First-principles data

Calculations on a Pt atom occupying a Ga lattice site (Pt_Ga) in wolframite-type GaTaO4 (12.5% Pt doping) with optB88-vdW yield a computed gap between filled and empty levels of 0.400 eV.
With rev-vdW-DF2, we obtain for the (110) SrRhAuGa2 surface (P4/nmm) (4.4 Å thick film) (remark: doubtful: it includes the strain energy of another functional's geometry) a surface energy of 1.14 J/m².
Calculations on an O atom occupying a F lattice site (O_F) in RbScHgF6 (P312) (2.78% O doping) with HSE yield a computed widest gap near the Fermi level of 3.234 eV, a computed gap between filled and empty levels of 3.234 eV, a net spin moment of the cell of 1 μB and a largest spin moment on one atom of 0.895 μB.
With HSE, we obtain for the (101) Nb4WSi3 surface (I4/mcm) (9.0 Å thick film) a density of states within about 0.2 eV of the Fermi level of 0.351 states/eV per atom.
Calculations on PtAuCuIn (I-4m2) with r²SCAN yield a volume of 16.1 Å³ per atom.
With HSEsol, we obtain for Mg2CdZnTe4 (Cm) a computed band gap of 2.23 eV.
Calculations on the (101) surface of Rb4SSe (P4/mmm) (18.0 Å film) with DFT-LDA yield an electron affinity of 1.61 eV.
Calculations on the (110) Sr3Au2Sn surface (P4/mmm) (10.7 Å thick film) with HSE12 yield a work function of 2.66 eV.
Calculations on a S atom occupying an O lattice site (S_O) (next to 2 Ni) in Y2Ni2O7 (Fd-3m) (sublattice concentration 1/28) with r2SCAN+rVV10 yield a net spin moment of the cell of 4 μB and a largest spin moment on one atom of 0.922 μB.
Calculations on Al substituting for W in WO3 (P-421m) (1 in 8) with DSH (remark: doubtful) yield a computed widest gap near the Fermi level of 2.176 eV. When undoped WO3 (monoclinic, P21/c) is measured, the band gap is 2.8 eV.
Calculations on Ag3Te (P6_3/mmc) with r2SCAN+SOC yield a volume of 20.8 Å³ per atom.
Calculations on TiMn2S6 (C2/m) with TM yield a net moment of 0.66 μB per atom.